[PBEsol] CaF₂ [P4/mmm, no. 123]: formation energy = -3.72 eV/atom [experimental value: CaF2 (fluorite, Fm-3m): formation enthalpy = -1228 kJ/mol, or -4.2425 eV/atom (298.15 K)]
[PBE+U] KAg₃Mn₄F₁₂ [Amm2, no. 38]: formation energy = -2.45 eV/atom
[PET-MAD-S 1.6 (machine-learned potential)] As3Al2B3N8 [Pmm2] (remark: doubtful: it includes the strain energy of another functional's geometry): formation energy = -0.17 eV/atom
[PET-OMat-S (machine-learned potential)] MgZnSe2 [R3m]: formation energy = -0.97 eV/atom